According to DFT (PBEsol), IrRh3Pt12 (Imm2) has an electronic DOS in a window of about ±0.4 eV centered on the Fermi energy of 1.572 states/eV per atom.
At the DD-RSH-CAM level, SbCl3 (antimony trichloride) (Ama2, orthorhombic) shows a calculated energy band gap of 4.96 eV.
According to HSE06+D3, Kr (krypton) (Fm-3m, cubic) has a volume per atom of 55.9 A^3/atom.
At the DFT (LDA) level, Ba2MnB2O6 (R-3m) (remark: not the ground state; doubtful: it includes the strain energy of another functional's geometry) shows an enthalpy of formation of -2.71 eV/atom.
According to HSE12, SbOBr (P4/nmm) (+3% biaxial strain in the (001) plane) has a calculated lowest direct band-gap energy E_dir of 2.937 eV and a reciprocal of the direction-averaged inverse hole effective mass of 0.741 mₑ.
According to rMS-RPBEl, NaAu3HfTe4 (P-43m, cubic) has an electron effective mass m* of 0.12 mₑ.
At the DFT (r2SCAN) level, V3B2 (P4/mbm, tetragonal) (+0.8% biaxial strain in the (001) plane) (remark: doubtful: two programs disagree under PBEsol) shows a reflectance at 589 nm of 53.50 %, an extinction coefficient k at 589 nm of 3.131 and an extinction coefficient k at 193 nm of 2.584.
At the DFT (LDA) level, TiZrN2 (C2/m, monoclinic) shows an enthalpy of formation of -2.37 eV/atom.
At the hybrid DFT (HSE06) level, AuCu2GaS4 (I-42m, tetragonal) (+1% biaxial strain in the (001) plane) shows a calculated energy band gap of 0.00 eV.
At the DFT (r2SCAN) level, La2Cu2PbSn (P-6m2, hexagonal) (-1.6% biaxial strain in the (0001) plane) shows an electronic DOS in a window of about ±0.2 eV centered on the Fermi energy of 0.388 states/eV per atom, a total energy per atom referenced to zero strain of 6.588 meV/atom and a half-trace of the in-plane stress tensor (compression negative) of -2.506 GPa.
According to hybrid DFT (HSE06), Ta5Mn4Ir (P4/mmm) (+1.2% uniaxial strain along [110]) has a calculated energy band gap of 0.00 eV.
At the HSEsol level, Zr6GaSi (P-6m2, hexagonal) shows an electronic DOS in a window of about ±0.2 eV centered on the Fermi energy of 0.427 states/eV per atom.